First-principles data

Ta2O5 (tantala) [Pmmn], (010) face, 19.7 Å thick film by PBE => average nearest-neighbor distance ⟨dNN⟩ 1.933 Å, film thickness measured between the outermost atomic centers 17.65 Å, shortest interatomic distance 1.893 Å
chalcopyrite AgGaS2 [I-42d], (110) surface, 8.2 Å film by PW91 => electron affinity 4.39 eV
In4Te3 [R-3m], (10-11) surface, 3.7 Å film by PBEsol (remark: doubtful) => electronic DOS in a window of about ±0.2 eV centered on the Fermi energy 0.470 states/eV per atom
CsAgCl2 [Cmcm], (001) surface, 8.7 Å film by HSE06@PBE => electron affinity 2.45 eV
GeMg2O6Si [R3], neutral interstitial oxygen, supercell size: 40 atoms, reference: pure elements by SevenNet-l3i5 (machine-learned potential) => formation energy E_f 2.45 eV
AlInPSb (11-20) [R3m], 10.5 Å thick film by PBEsol => ionization energy 4.74 eV
3R-WS2 [R3m], sheet, 1 layer by r²SCAN+D3(BJ) => electron affinity 3.96 eV
cubic niobium monocarbide by WC (remark: doubtful) => electronic DOS in a window of about ±0.4 eV centered on the Fermi energy 0.368 states/eV per atom
zinc blende ZnSe (110), 6.0 Å thick film by HSE06@PBE => calculated VBM–CBM gap 2.90 eV [experiment: bulk ZnSe (F-43m): band gap 2.7 eV (bulk)]
MnP-type nickel monosilicide [Pnma] by PBE => calculated VBM–CBM gap 0.00 eV [experiment: band gap 0 eV (metallic, no gap)]
HfZr3C4 [Cmmm], Ti substituting for Hf, under -2.4% of biaxial strain in the (110) plane, 1 in 4 by PET-OMat-S (machine-learned potential) => substitution energy 0.47 eV
C3Hf4N2Nb (010) [Imm2], 6.8 Å thick film by r²SCAN => average nearest-neighbor distance ⟨dNN⟩ 2.201 Å, film thickness measured between the outermost atomic centers 4.636 Å, shortest interatomic distance 2.071 Å
MoSi4W (100) [C2/m], 15.7 Å thick film by PBEsol (remark: doubtful: it includes the strain energy of another functional's geometry) => γ_surf 2.71 J/m²
rock-salt PbSe [Fm-3m], (001) surface, 9.2 Å film by HSE03 => ionization energy 4.62 eV
AuLiSn, film with its surfaces parallel to the (10-10) planes, ca. 8 Å thick, outermost tin exchanged for zinc by PBEsol => electron work function 3.93 eV
wurtzite AlN [P63mc], (10-10) surface, 16.2 Å film by r²SCAN => electron affinity 2.53 eV [experiment: AlN (wurtzite, P63mc): electron affinity 1.9 eV (298 K)]